Calculations on 3C-SiC (space group F-43m) doped with 1.5×10²¹ cm⁻³ Te occupying 3.12% of the C sites (periodic charge-neutral doping, pristine r2SCAN lattice constants, SOC not included) with LAK on r2SCAN geometries (remark: not checked against measurements) yield a Fermi level above the conduction band edge (undoped host with as many electrons in rigid bands) of 0.940 eV and a density of states at the Fermi level (undoped host with as many electrons in rigid bands) of 5.6e+21 per eV per cm³.